Calculated properties

cubic HfTi3CN3 (space group #221), neutral N-site vacancy, 32-atom host supercell / r2SCAN+SOC / DOS near EF (about ±0.4 eV) 0.366 states/eV per atom